Calculated properties

PBEsol run on diffusion of the O vacancy along the Σ5 (210)[001] symmetric tilt grain boundary in rock-salt MgO, charge 0 (remark: not checked against measurements; not relaxed in its magnetic state) finished: segregation energy from the same defect in bulk MgO (negative if bound) = -0.58 eV